Simulation summary

compound & symmetry & case & method & isotropic hyperfine constant a(⁷Li) [MHz] & anisotropic ⁷Li hyperfine constant b (A∥ = a + 2b) [MHz] & ⁷Li quadrupolar coupling constant CQ [MHz] & N↑ − N↓ in the atom's Voronoi cell [electrons] \\
\hline
beta-gallium oxide & C2/m & defect pair of Li on the Ga site and Be on the Ga site, charge 0, spin 1/2, on the Ga site with 4 O at a mean 1.84 Å and the Ga site with 4 O at a mean 1.84 Å, about C1 symmetry, nucleus: Li with 4 O at 1.85 to 2.10 Å, part of the defect, 1.93 Å from the atom with the most spin & r2SCAN on HSE06 geometries & -2.81 & 2.19 & 0.27 & -0.004 \\
zinc oxide & - & defect pair of Li on the Zn site and Li on the Zn site, charge -1, spin 1/2, about C1 symmetry, nucleus: Li with 4 O at 1.92 to 2.04 Å, part of the defect, 2.04 Å from the atom with the most spin & r2SCAN on HSE06 geometries & -2.86 & 1.92 & -0.13 & -0.003 \\